DFT results

crystal, space group, case, functional, work function Φ [eV]
TaMo₃Se₈, Cm, "ultrathin sheet, 2 ML", r2SCAN+D3(BJ), 5.52
SrPtGe₃ (100), I4mm, 9.0 Å thick film, PBEsol, 4.04
TiHfCN (112̄0), R3̄m, 7.8 Å thick film, PBEsol, 3.37
ordered Hf₀.₅Ti₀.₅Si (100), Pmn2₁, 7.4 Å thick film, PBE, 3.76